DFT results

According to ωB97M-V with measured sublimation enthalpies, the reaction 2 WOCl4(g) → W(s) + WO2Cl2(g) + 3 Cl2(g) (remark: this method missed its lab check) has an enthalpy change of the reaction at 298 K of 6.26 eV.

According to ωB97M(2) with measured sublimation enthalpies, the reaction Ru(EtCp)(dmpd)(g) + 29/2 O2(g) → Ru(s) + 14 CO2(g) + 9 H2(g) + H2O(g) (dmpd: 2,4-dimethylpentadienyl) (remark: the same calculation in ωB97M-V missed its lab check) has an enthalpy change of the reaction at 298 K of -59.40 eV.